Simulation summary

Compound, Symmetry, Method, Result
NiAgPt5, R3m, PET-OMat-S (machine-learned potential), single-crystal elastic constant C44 38.50 GPa; ν_VRH 0.382; isotropic aggregate V_P 3.915 km/s; transverse wave speed c_T in a polycrystalline solid 1.712 km/s; Debye characteristic temperature from elastic data 232.1 K
ReNb2S3Se3, P3m1, r2SCAN+D3(BJ), volume per atom 19.9 Å^3/atom